DFT results

aqueous Al-O scission with H2O2 as the etching species (no O-O cleavage, Al(OH)F(H2O)-OAl(OH)2(H2O) cluster for Al2O3), 1 M etchant, 3 more waters treated explicitly, bond from the metal to the incoming group forms first | ωB97M-V/SMD//B3LYP-D4 (remark: this method missed its lab check; includes the metal's uptake of water; the metal may hold too few waters; forms with a further bridge, which can be much lower, were left out) | Gibbs free energy of the product complex relative to the separated reactants at 25 °C: -1.0 kJ mol⁻¹
HBr on GaN(0001) with 0.75 F per top Ga atom, coverage 0.95 per nm², reacted: split into Br (on Ga) and H (on F), 1 Br-H bond opened | rev-vdW-DF2//r²SCAN+rVV10 (remark: not checked against measurements; the slab has an unscreened polarization field) | ΔE_ads, reactive, from the gas phase (exothermic < 0): -1.63 eV
alpha-Al2O3 (space group R-3c), La on Al's site next to a vacancy of O, charge +2, atom: Al with 5 O at 1.75 to 1.94 Å, 2.2 Å from the defect | r2SCAN meta-GGA | QTAIM atomic charge of Al in the ground state: 2.46 e | Δq_Bader(Al) relative to the pristine bulk: -0.05 e
fluorinated m-HfO2(001) with 7.6 bridging F/nm², F atom (bonded to Mo, and to Hf of the surface; one of 3 alike) of intact adsorbed MoF6, θ = 0.95 nm⁻² | r²SCAN on r²SCAN+rVV10 geometries (remark: one of several forms of this termination; the surface is metastable, as it has a lower form; partly dissociated, with a bond stretched by over 18%; at best metastable, as a reacted form is lower) | Q_Bader of F (ground state): -0.68 e | F Bader charge (core-hole state, incl. hole charge): 0.00 e | ΔN_Bader of the adsorbate (core-hole state minus ground state, overestimates charge transfer): 0.20 | initial-state F 1s CLS range over like atoms (max − min): 0.50 eV
bulk W (space group Im-3m), etch reaction W(s) + 4 CO(g) → W(CO)4(g) | RPBE//r²SCAN+rVV10 (remark: not checked against measurements) | energy of the overall reaction per atom removed: -0.83 eV
the reactant complex of the gas-phase reaction MoH2Cp2 + Si(OCH3)(OSiH3)3 → MoH(CH3O)Cp2 + SiH(OSiH3)3, singlet; second reactant: a molecular model of a methoxy group; surface modeled: silica | PW6B95-D3(BJ)//ωB97X-D3(BJ) (remark: not checked against measurements) | enthalpy at 298 K with respect to the infinitely separated reactants: -37.9 kJ mol⁻¹
thiophene adsorbed on Si(111), with one H on each top Si atom, coverage 0.87 per nm², intact | ωB97M-V//r²SCAN+rVV10 (remark: not checked against measurements) | energy of adsorption, negative when adsorption is favorable: -0.38 eV
cubic zinc-blende AlN with 12.5% of the cations substituted by Mg and 12.5% by Hf, stress-free, Al36Mg6Hf6N48 SQS supercell, one configuration | HSE06 on r²SCAN+rVV10 geometries (remark: not checked against measurements) | valence band edge relative to the wurtzite VBM, with levels aligned at the anions: -0.21 eV | CBM offset from the wurtzite phase with alignment at the anions: -0.30 eV
a (111) superlattice of perovskite SrTiO3 and BaZrO3, 1 and 1 cation planes in turn, stress-free, space group I-4 | r²SCAN+rVV10 (remark: not checked against measurements; its symmetry isn't settled) | mean titanium–ligand distance: 1.969 Å | shortest Ti bond length: 1.968 Å | effective coordination number of Ti: 6 | greatest distance of any Ti atom from its ideal site: 0.00 Å | greatest distance of any O atom from its ideal site: 0.19 Å
molybdenum disilicide (space group I4/mmm, tetragonal), Re_i | RPBE on r²SCAN geometries (remark: not checked against measurements; may not be converged with the cell's size; it pushes an atom of Mo off its site) | dissolution energy of Re, referenced to bulk Re: 7.14 eV
a-In–Ga–Zn–O with cation ratio In:Ga:Zn = 2:3:1, O atom (neighbours Zn at 1.90 Å (which has 4 O), Ga at 2.06 Å (5 O), In at 2.15 Å (6 O), In at 2.33 Å (6 O)), quenched configuration 6, free of defects, after an energy-lowering rearrangement, broadening width 1 eV, measured ZnO peak used as the energy calibration standard | LAK with a full core hole on r²SCAN geometries (remark: not checked against measurements; a learned potential made the glass) | X-ray absorption cross-section σ at O K-edge peak 1 of 3: 1.18 Mb | peak absorption cross section at the oxygen K edge (2nd peak out of 3): 0.74 Mb | photoabsorption cross-section σ at the 3rd of 3 O K-edge peaks: 0.37 Mb
α-cristobalite SiO2(101) with a single-silanol density of 4.9 nm⁻², band of the O-H stretch of weakly hydrogen-bonded OH bonded to Si (the higher in wavenumber of 2 such; 2 modes per cell) at the reacting site before the step O-SiMe3* + AlMe3 → O-AlMe2* + SiMe4 (earlier: SiMe3(NMe2) binds at O-H and loses NMe2 as HNMe2), cell area 1.6 nm² | r²SCAN+rVV10 (remark: not checked against measurements) | out-of-plane IR intensity per cell: 2.1 km/mol
BAs (F-43m) with Zn on 6.25% of the B sites (2.3×10²¹ cm⁻³), periodic array of neutral dopants, at the undoped r2SCAN lattice, no spin-orbit coupling | LAK on r²SCAN geometries (remark: not checked against measurements; the Fermi level is uncertain) | VBM position above E_F: 0.505 eV | depth of E_F below the CB edge: 1.951 eV
non-crystalline Ga-Zn oxide of metal composition Ga:Zn = 2:1, O atom (bonded to 2 Ga and 1 Zn; to 2 Ga without the defect; 3.67 Å from the defect) at an O vacancy with one H 3.6 Å away (charge -1; as H on metal; the missing O was bonded to 2 Ga and 1 Zn; the metals nearest to the vacant site are Ga at 1.5 Å, Ga at 1.6 Å, Zn at 2.1 Å, Ga at 3.2 Å and Ga at 3.2 Å) | r2SCAN meta-GGA (remark: such values missed their lab check; a learned potential made the glass; metals trap two of the electrons; includes a lasting rearrangement of the glass) | ¹⁷O quadrupole coupling constant (C_Q): -5.08 MHz | η_Q: 0.30
silicon carbide (space group F-43m, cubic), substitutional N on the Si site at the Si core of a Lomer dislocation, Burgers vector 1/2⟨110⟩, line along ⟨110⟩, glide plane (001), core structure: 5/7 ring, one defect per 12.3 Å of line | r2SCAN meta-GGA (remark: not checked against measurements; the crystal between the cell's cores is strongly sheared) | core-site defect level (+1/0) above bulk E_v: 1.57 eV | charge transition level ε(+1/0) in the bulk, relative to the VBM: 1.35 eV
carbon (space group Fd-3m, cubic), Fe_i, +2 charge state, 1 × 10²⁰ defects per cm³, excluding phonon scattering by free carriers | HSE06 (partly with r²SCAN force constants) + T-matrix and Boltzmann transport (remark: the same calculation in r2SCAN missed its lab check on dopants that give free carriers; from a small supercell, whose images affect the defect strongly) | thermal conductivity (lattice part, 200 K): 441 W/m-K | thermal conductivity (lattice part, 400 K): 318 W/m-K | thermal conductivity (lattice part, 600 K): 314 W/m-K